{"formula": "Ta-substituted ZnO (P63mc, Zn-site dopant fraction 1.39%, dopant density 5.9×10²⁰ cm⁻³)", "case": "ordered neutral dopants, r2SCAN lattice parameters of the pristine host, site symmetry 3m, spin-orbit coupling neglected", "xc": "LAK on r²SCAN geometries", "remark": "not checked against measurements; another form is close in energy, and other methods may prefer it", "Fermi level above the conduction band edge (undoped host with as many electrons in jellium) [eV]": 0.836}
{"formula": "2H-WSe2 (P63/mmc) with Cl on 1% of the Se sites (3.2×10²⁰ cm⁻³)", "case": "bulk layered crystal, periodic array of neutral dopants, at the undoped r2SCAN+rVV10 lattice, no spin-orbit coupling", "xc": "r²SCAN on r²SCAN+rVV10 geometries", "remark": "not checked against measurements", "Fermi level above the conduction band edge (undoped host with as many electrons in jellium) [eV]": 0.100}